Computed values

We ran a tunnelling model on r2SCAN (VASP, relaxed) on Ga_Ge at the a-Ti₀.₅₀(Si,Ge)0.50/Si₀.₅Ge₀.₅ contact (plane 3, site 3, 2 Ge + 2 Si neighbours, sample 10) and found that its log10 of the specific contact resistivity in Ω·cm² is -9.17.
We ran a tunnelling model on HSE06 with spin–orbit coupling on P_Ge at the a-Ti₀.₅₀(Si,Ge)0.50/Si₀.₅Ge₀.₅ contact (plane 5, site 3, 2 Ge + 2 Si neighbours, sample 22) and found that its log10 of the specific contact resistivity in Ω·cm² is -9.48.
When In for Si in plane 3 (site 4, with 4 Si as neighbours) at a contact of amorphous Ti0.50Si0.50 on Si, sample 14 is calculated with a tunnelling model on r2SCAN (VASP, relaxed), the log10 of the specific contact resistivity in Ω·cm² is -8.98.
We ran a tunnelling model on HSE06 with spin–orbit coupling on Ga_Si at the a-Ti₀.₅₀Si₀.₅₀/Si contact (plane 3, site 1, 4 Si neighbours, sample 17) and found that its log10 of the specific contact resistivity in Ω·cm² is -9.17.
We ran a tunnelling model on HSE06 with spin–orbit coupling on S for Si in plane 3 (site 2, with 4 Si as neighbours) at a contact of amorphous Ti0.50Si0.50 on Si, sample 21 and found that its log10 of the specific contact resistivity in Ω·cm² is -9.40.
We ran a tunnelling model on r2SCAN (VASP, relaxed) on B for Ge in plane 2 (site 5, with 3 Ge and 1 Si as neighbours) at a contact of amorphous Ti0.50(Si,Ge)0.50 on Si0.5Ge0.5, wide sample 9 and found that its log10 of the specific contact resistivity in Ω·cm² is -9.26.
When the Si-site Al impurity in the amorphous overlayer of Ti₀.₅₀(Si,Ge)0.50/Si₀.₅Ge₀.₅ contact sample #3 (site #7, neighbors Ti ×5, Ge ×2, Si ×1) is calculated with a tunnelling model on r2SCAN (our DFT code, unrelaxed, k points: 4), the log10 of the specific contact resistivity in Ω·cm² is -9.07.
When Ga for Si in the film (site 10, with 7 Ni and 2 Si as neighbours) at a contact of amorphous Ni0.50Si0.50 on Si, sample 3 is calculated with a tunnelling model on r2SCAN (VASP, relaxed), the log10 of the specific contact resistivity in Ω·cm² is -9.22.
We ran a tunnelling model on HSE06 with spin–orbit coupling on the phosphorus impurity in a cavity of the amorphous Pt₀.₅₀Si₀.₅₀ overlayer at its contact with the silicon substrate (site 3, neighbouring 5 Pt and 3 Si, sample 3) (remark: the film changed) and found that its log10 of the specific contact resistivity in Ω·cm² is -8.54.
When Sb for Si in plane 4 (site 1, with 4 Si as neighbours) at a contact of amorphous Ti0.50Si0.50 on Si, sample 14 is calculated with a tunnelling model on r2SCAN (VASP, relaxed, spin orbit: False), the log10 of the specific contact resistivity in Ω·cm² is -9.50.
We ran a tunnelling model on r2SCAN (VASP, relaxed) on silicon contacted by amorphous Ti₀.₅₀Si₀.₅₀ (wide sample 7) with B in place of Si at site 8 of plane 4 (4 neighboring Si atoms) and found that its log10 of the specific contact resistivity in Ω·cm² is -9.25.
We ran a tunnelling model on r2SCAN (VASP, relaxed, spin orbit: False) on interstitial In in the amorphous film of an a-Ti₀.₅₀(Si,Ge)0.50/Si₀.₅Ge₀.₅ contact (site 2, 3 Ge and 4 Si neighbors, sample 15) and found that its log10 of the specific contact resistivity in Ω·cm² is -9.06.
We ran a tunnelling model on r2SCAN (our DFT code, on VASP's structure) on the P-for-Si substitution in layer 2 of a-Ti₀.₅₀Si₀.₅₀/Si interface sample 14 (site 2, NN: 2 Ti + 3 Si) and found that its log10 of the specific contact resistivity in Ω·cm² is -9.34.
When Se for Si in plane 2 (site 1, with 4 Si as neighbours) at a contact of amorphous Ti0.50Si0.50 on Si, sample 1 is calculated with a tunnelling model on r2SCAN (VASP, relaxed), the log10 of the specific contact resistivity in Ω·cm² is -9.42.
When the Sn-for-Si substitution in layer 2 of a-Ti₀.₅₀Si₀.₅₀/Si interface sample 16 (site 4, NN: 3 Ti + 3 Si) is calculated with a tunnelling model on r2SCAN (VASP, relaxed), the log10 of the specific contact resistivity in Ω·cm² is -9.11.
We ran a tunnelling model on HSE06 with spin–orbit coupling (our DFT code) on Sb for Ge in the film (site 17, with 5 Ti, 1 Ge and 3 Si as neighbours) at a contact of amorphous Ti0.50(Si,Ge)0.50 on Si0.5Ge0.5, wide sample 3 and found that its log10 of the specific contact resistivity in Ω·cm² is -8.77.
When Se for Si in plane 1 (site 1, with 4 Si as neighbours) at a contact of amorphous Pt0.50Si0.50 on Si, sample 1 is calculated with a tunnelling model on HSE06 with spin–orbit coupling, the log10 of the specific contact resistivity in Ω·cm² is -9.10.
When As_Ge in the amorphous layer of the a-Ti₀.₅₀(Si,Ge)0.50/Si₀.₅Ge₀.₅ contact (sample 9, site 8, neighbors: 6 Ti + 1 Ge) is calculated with a tunnelling model on r2SCAN (VASP, relaxed), the log10 of the specific contact resistivity in Ω·cm² is -9.13.
We ran a tunnelling model on HSE06 (VASP, unrelaxed) on B for Si in plane 1 (site 3, with 3 Co and 2 Si as neighbours) at a contact of amorphous Co0.50Si0.50 on Si, sample 4 and found that its log10 of the specific contact resistivity in Ω·cm² is -9.04.
When P_Si at the a-Ni₀.₅₀Si₀.₅₀/Si contact (plane 2, site 1, 4 Si neighbours, sample 3) is calculated with a tunnelling model on r2SCAN (VASP, relaxed), the log10 of the specific contact resistivity in Ω·cm² is -9.34.
We ran a tunnelling model on r2SCAN (our DFT code, on VASP's structure) on the As-for-Si substitution in layer 2 of a-Ti₀.₅₀Si₀.₅₀/Si interface sample 26 (site 2, NN: 1 Ti + 4 Si) and found that its log10 of the specific contact resistivity in Ω·cm² is -9.39.
When the Sb-for-Si substitution in layer 1 of a-Pt₀.₅₀Si₀.₅₀/Si interface sample 2 (site 1, NN: 2 Pt + 2 Si) is calculated with a tunnelling model on r2SCAN (VASP, relaxed, k points: 4, spin orbit: False), the log10 of the specific contact resistivity in Ω·cm² is -8.86.
We ran a tunnelling model on r2SCAN (VASP, relaxed) on P_Si at the a-Co₀.₅₀Si₀.₅₀/Si contact (plane 3, site 3, 4 Si neighbours, sample 2) and found that its log10 of the specific contact resistivity in Ω·cm² is -9.38.